At the r2SCAN+rVV10 level, the reaction MoO2Cl2 → MoO2Cl* + Cl* (dissociative adsorption) on bare hexagonal La2O3(0001) (1.20 nm² cell) (remark: this method missed its lab check on barriers; a higher saddle may lie on the way; a lower path may exist; the saddle covers only a later part of the step; the saddle covers only part of the step) shows an activation energy for the back reaction of 1.08 eV.
At the binary-encounter-Bethe (BEB) theory on G0W0 levels//ωB97X-D3(BJ) level, gaseous ReO (name: rhenium monoxide) (remark: not checked against measurements; a ground state's spin is unsure; lacks the spin-orbit correction) shows a 8 eV total electron ionisation (EI) cross-section of 0.00694 Å², a 10 eV total electron ionisation (EI) cross-section of 0.443 Å², a 12 eV total electron ionisation (EI) cross-section of 1.17 Å², a 15 eV total electron ionisation (EI) cross-section of 2.32 Å², a 20 eV total electron ionisation (EI) cross-section of 4.11 Å² and a 30 eV total electron ionisation (EI) cross-section of 6.15 Å².
According to DFT (PBEsol), adsorbed atomic O on the (110) surface of W (Im-3m) (unreconstructed, with the step along [1-11], on the vicinal (5 4 -1) surface with terraces 11.6 Å wide, one O per 8.2 Å of step, with O at the step, bonded to 2 W of the terrace and 1 W of the step's edge) (remark: not checked against measurements; on a coarse k-mesh; may be a saddle) has a relative energy ΔE with respect to the preferred site at the step of 0.57 eV.
At the B3LYP-D4/C-PCM level, the intermediate in the aqueous cleavage of the Si-O bond of Si(OH)3-OHf(OH)3 (a cluster model of a silicate of Hf) by water (helped by H3PO4) (3 further explicit waters, etchant at 1 mol/L, associative path; at this point: adduct) shows a silicon–oxygen separation along the bond to the leaving group of 1.821 Å.